First-principles data

According to HSE06 on r²SCAN geometries, an O atom (bonded to 2 In, 1 Ga and 1 Zn; 2.76 Å from the defect) at interstitial H (charge +1; as a hydroxyl; nearest metals In at 2.4 Å, In at 2.6 Å, Ga at 2.9 Å, Ga at 3.0 Å and Zn at 3.2 Å) in low-density a-InGaZnO4 model with ρ = 5.24 g·cm⁻³ (remark: such values missed their lab check; a learned potential made the glass) has a quadrupole coupling C_Q of ¹⁷O of -4.16 MHz.